First-principles data

When a surface O atom (bonded to Si, and to Si of the adsorbate; 0.1 Å above the adsorbate-free surface's top heavy atom) beside the adsorbed product of the step O-SiMe2(NMe2)* → O-SiHMe2* + MeN=CH2 (earlier: SiMe2(NMe2)2 binds at O-H and loses NMe2 as HNMe2) on (101)-oriented α-cristobalite SiO$_{2}$ with a single-silanol surface concentration of 4.9 × 10¹⁴ cm⁻² (0.61 nm⁻² coverage) is calculated with r2SCAN ΔSCF on r2SCAN+rVV10 geometries (remark: its lab check passed, but had no case like this; the product may have lower forms), the core-level O 1s binding energy (from the vacuum level of the adsorbate-free surface, calibrated to one measured line) is 537.59 eV, the core-level O 1s binding-energy shift (relative to the substrate's own line) is -0.39 eV, the initial-state part of the O 1s shift (relative to the substrate's own line) is -0.40 eV and the final-state (screening) part of the O 1s shift (relative to the substrate's own line) is 0.01 eV.